We ran SevenNet-l3i5 (machine-learned potential) on ordered In₀.₅Ga₀.₅Se (#130) (remark: doubtful: it includes the strain energy of another functional's geometry) and found that its total energy with respect to the Cm structure is 10.70 meV atom⁻¹.
We ran MS2 on ordered Si₀.₅Ge₀.₅ (#194) (remark: doubtful: it includes the strain energy of another functional's geometry) and found that its total energy with respect to the Cm structure is 415.8 meV atom⁻¹.
We ran PW91 on CsCl-type CuZr (remark: doubtful: it includes the strain energy of another functional's geometry) and found that its total energy with respect to the Cm structure is 9.95 meV atom⁻¹.
When orthorhombic perovskite LaYO₃ (relaxed from Pna2_1) is calculated with LAK (remark: doubtful: it includes the strain energy of another functional's geometry), the total energy with respect to the Cm structure is -37.31 meV atom⁻¹.
When ordered Mg₀.₅Zn₀.₅O (#156) is calculated with WC (remark: doubtful: it includes the strain energy of another functional's geometry), the total energy with respect to the Cm structure is -1.19 meV atom⁻¹.
We ran DFT (r2SCAN) on NaLaZr₂O₆ (#225) (remark: doubtful: it includes the strain energy of another functional's geometry) and found that its total energy with respect to the Cm structure is 99.00 meV atom⁻¹.
When SnSi₂ (#191) is calculated with DFT-PBE (remark: doubtful: it includes the strain energy of another functional's geometry), the total energy with respect to the Cm structure is 271.6 meV atom⁻¹.
We ran DFT (r2SCAN) on ordered Si₀.₅Sn₀.₅ (#186) (remark: doubtful: it includes the strain energy of another functional's geometry) and found that its total energy with respect to the Cm structure is 24.13 meV atom⁻¹.
When ordered AlP₀.₅As₀.₅ (#115) is calculated with PET-OMat-S (machine-learned potential), the total energy with respect to the Cm structure is -0.09 meV atom⁻¹.
When SiC (#194) is calculated with r2SCAN+D3(BJ) (remark: doubtful: it includes the strain energy of another functional's geometry), the total energy with respect to the Cm structure is 521.8 meV atom⁻¹.
We ran DFT-PBE on ZnS (#194) and found that its total energy with respect to the Cm structure is 343.8 meV atom⁻¹.
We ran DFT (r2SCAN) on perovskite CdSnO₃ (remark: doubtful: it includes the strain energy of another functional's geometry) and found that its total energy with respect to the Cm structure is -123.8 meV atom⁻¹.